First-principles data

With r2SCAN, we obtain for gold tantalum sulfide (AuTaS2) in P-6m2 an average volume per atom of 19 Å³/atom. Calculations on the Sr-Au-Sn compound SrAu2Sn2 in I4/mmm with r2SCAN yield a ΔHf of -0.5 eV/atom. Calculations on Li6CuB4O10 in P-1 with r2SCAN yield a net spin moment of 0.0 Bohr magnetons per atom. Calculations on SrSnSb2 in I4/mcm with r2SCAN+rVV10 yield a real part ε1 of the complex permittivity for 633 nm light of 17 and an imaginary part of the dielectric function at 633 nm of 21.